Calculated properties

Ga2O3 (amorphous), O atom (neighbours Ga at 1.83 Å (which has 4 O), Ga at 1.85 Å (4 O); 3.94 Å from the defect) at an O vacancy holding one H (charge -1; as H on metal; the missing O was bonded to 3 Ga; nearest metals Ga at 1.4 Å, Ga at 1.7 Å, Ga at 2.1 Å, Ga at 3.1 Å and Ga at 3.5 Å) by HSE06 on r2SCAN geometries (remark: such values missed their lab check; a learned potential made the glass; metals trap two of the electrons) => C_Q(¹⁷O) 4.72 MHz, η (EFG) 0.61
amorphous InGaZnO_x (In/Ga/Zn molar ratio 2/1/3), O atom (bonded to 1 In and 3 Zn; 3.34 Å from the defect) at an O vacancy (charge 0; the missing O was bonded to 1 In and 3 Zn; nearest metals In at 1.4 Å, Zn at 1.9 Å, Zn at 2.0 Å, Zn at 2.2 Å and Zn at 3.2 Å) by LAK on r2SCAN geometries (remark: such values missed their lab check; a learned potential made the glass; the sign means little, as η is near 1) => C_Q(¹⁷O) 0.85 MHz
amorphous indium zinc oxide with an atomic In:Zn ratio of 1:5, O atom (bonded to 4 Zn at 1.92 to 2.11 Å), defect-free, quenched sample 5 by LAK on r2SCAN geometries (remark: such values missed their lab check; a learned potential made the glass) => C_Q(¹⁷O) -2.27 MHz
amorphous InGaZnO_x (In/Ga/Zn molar ratio 5/1/3), O atom (bonded to 3 In and 1 Zn at 1.99 to 2.35 Å), defect-free, quenched sample 6 by LAK on r2SCAN geometries (remark: such values missed their lab check; a learned potential made the glass) => C_Q(¹⁷O) 2.80 MHz
amorphous InGaZnO_x (In/Ga/Zn molar ratio 1/2/1), O atom (bonded to 1 In and 2 Ga; 3.07 Å from the defect) at interstitial H (charge +1; as a hydroxyl; nearest metals Ga at 2.5 Å, Zn at 2.5 Å, Zn at 2.6 Å, In at 2.8 Å and Ga at 3.0 Å) by HSE06 on r2SCAN geometries (remark: such values missed their lab check; a learned potential made the glass) => C_Q(¹⁷O) 7.06 MHz
amorphous InGaZnO_x (In/Ga/Zn molar ratio 2/3/1), O atom (bonded to 2 In, 1 Ga and 1 Zn; to 1 In, 1 Ga and 1 Zn without the defect; 2.62 Å from the defect) at interstitial H (charge -1; as H on metal; nearest metals In at 1.9 Å, In at 2.0 Å, Ga at 3.0 Å, Ga at 3.2 Å and In at 3.4 Å) by r2SCAN (remark: such values missed their lab check; a learned potential made the glass; the structure isn't a minimum in HSE06; usually not the lowest form at this charge) => C_Q(¹⁷O) 3.04 MHz, η (EFG) 0.86
amorphous InGaZnO_x (In/Ga/Zn molar ratio 2/1/2), O atom (bonded to 2 Ga and 1 Zn at 1.83 to 2.00 Å), defect-free, quenched sample 6 by r2SCAN with semicore states (remark: such values missed their lab check; a learned potential made the glass) => C_Q(¹⁷O) 4.77 MHz
amorphous indium gallium oxide with an atomic In:Ga ratio of 1:1, O atom (bonded to 1 In and 3 Ga at 1.97 to 2.51 Å), defect-free, quenched sample 8 by LAK on r2SCAN geometries (remark: such values missed their lab check; a learned potential made the glass) => C_Q(¹⁷O) 3.75 MHz
amorphous indium gallium oxide with an atomic In:Ga ratio of 1:2, O atom (bonded to 3 Ga; 2.72 Å from the defect) at interstitial H (charge -1; as H on metal; nearest metals Ga at 1.5 Å, Ga at 2.5 Å, Ga at 3.0 Å, Ga at 3.1 Å and Ga at 3.3 Å) by HSE06 on r2SCAN geometries (remark: such values missed their lab check; a learned potential made the glass; usually not the lowest form at this charge) => C_Q(¹⁷O) 5.86 MHz
amorphous InGaZnO_x (In/Ga/Zn molar ratio 1/4/1), O atom (bonded to 2 Ga and 1 Zn; to 1 In, 1 Ga and 1 Zn without the defect; 2.60 Å from the defect) at interstitial H (charge -1; as H on metal; nearest metals Zn at 1.8 Å, In at 1.9 Å, Ga at 2.9 Å, Zn at 2.9 Å and In at 3.1 Å) by LAK on r2SCAN geometries (remark: such values missed their lab check; a learned potential made the glass; usually not the lowest form at this charge; the sign means little, as η is near 1) => C_Q(¹⁷O) 4.59 MHz
non-crystalline InGaZnO4 formed by cooling at 3 kelvin per picosecond, O atom (bonded to 2 In and 1 Ga; to 2 In, 1 Ga and 1 Zn without the defect; 3.45 Å from the defect) at interstitial H (charge +1; as a hydroxyl; nearest metals Zn at 2.3 Å, Zn at 2.4 Å, Zn at 2.5 Å, Ga at 2.6 Å and In at 2.9 Å) by LAK on r2SCAN geometries (remark: such values missed their lab check; a learned potential made the glass; includes a lasting rearrangement of the glass) => C_Q(¹⁷O) -4.41 MHz
amorphous In2O3, O atom (bonded to 4 In; 3.61 Å from the defect) at interstitial H (charge -1; as H on metal; nearest metals In at 1.7 Å, In at 3.1 Å, In at 3.1 Å, In at 3.2 Å and In at 3.5 Å) by r2SCAN (remark: such values missed their lab check; a learned potential made the glass; usually not the lowest form at this charge; includes a lasting rearrangement of the glass; the sign means little, as η is near 1) => C_Q(¹⁷O) -2.05 MHz, η (EFG) 0.95